SrCuInSe3 [P21/m] by PET-MAD-S 1.6+D3(BJ) (machine-learned potential) -> lowest optical phonon at the zone centre (negative if imaginary) 44.56 cm⁻¹
Ag2HgGeS2Se2 [#42] by PET-MAD-S 1.6 (machine-learned potential) -> lowest optical phonon at the zone centre (negative if imaginary) 15.12 cm⁻¹
Mg2ScSn3 [#65] by PET-OMat-S (machine-learned potential) -> lowest optical phonon at the zone centre (negative if imaginary) 76.13 cm⁻¹
Mg3ZrCu4 [R-3m] by EAM (force field) -> lowest optical phonon at the zone centre (negative if imaginary) 91.74 cm⁻¹
Sc2CuSe [#63] by PET-OMAD-S (machine-learned potential) -> lowest optical phonon at the zone centre (negative if imaginary) 64.04 cm⁻¹
Sn2ZnO3 [#59] by LDA -> lowest optical phonon at the zone centre (negative if imaginary) 35.72 cm⁻¹
BaNiCu2 [#166] by PBEsol -> lowest optical phonon at the zone centre (negative if imaginary) 49.12 cm⁻¹
LaAu3Ge [#8] by PET-OMat-S (machine-learned potential) -> lowest optical phonon at the zone centre (negative if imaginary) 37.64 cm⁻¹
CaRh2GeP [#107] by SevenNet-0 (machine-learned potential) -> lowest optical phonon at the zone centre (negative if imaginary) 93.99 cm⁻¹
Rb2TeO2F4 [#87] by SevenNet-l3i5 (machine-learned potential) -> lowest optical phonon at the zone centre (negative if imaginary) 59.47 cm⁻¹
NaTaBr6 [C2/m] by rVV10 -> lowest optical phonon at the zone centre (negative if imaginary) 32.10 cm⁻¹
CoCu2Al [R3m] by PET-OMat-S (machine-learned potential) -> lowest optical phonon at the zone centre (negative if imaginary) 91.03 cm⁻¹
TiTa2Nb2 [#12] by PBEsol -> lowest optical phonon at the zone centre (negative if imaginary) 78.46 cm⁻¹
Sc2ZrGa2 [#127] by PBEsol -> lowest optical phonon at the zone centre (negative if imaginary) 79.38 cm⁻¹
Bi2AsTe [R-3m] by PET-OMat-S (machine-learned potential) -> lowest optical phonon at the zone centre (negative if imaginary) 45.77 cm⁻¹
Ti2ZnSn [#139] by MACE-MPA-0 (machine-learned potential) -> lowest optical phonon at the zone centre (negative if imaginary) 150.5 cm⁻¹
NiAgCu2 [#160] by PBEsol -> lowest optical phonon at the zone centre (negative if imaginary) 70.44 cm⁻¹
Mg5AgSn4 [P4/mmm] by PBEsol -> lowest optical phonon at the zone centre (negative if imaginary) 26.23 cm⁻¹
Au2Ag2SnBi [#107] by PBEsol -> lowest optical phonon at the zone centre (negative if imaginary) 45.38 cm⁻¹
TiFeCoSn [#216] by PBEsol -> lowest optical phonon at the zone centre (negative if imaginary) 212.2 cm⁻¹
TeAsCl [#156] by rVV10 -> lowest optical phonon at the zone centre (negative if imaginary) 96.17 cm⁻¹
ScPtNiSn [#216] by PBEsol -> lowest optical phonon at the zone centre (negative if imaginary) 53.80 cm⁻¹
AlAsO4 [#4] by PBEsol -> lowest optical phonon at the zone centre (negative if imaginary) -34.47 cm⁻¹
Zr10Ga6N [#162] by MACE-MPA-0 (machine-learned potential) -> lowest optical phonon at the zone centre (negative if imaginary) -41.70 cm⁻¹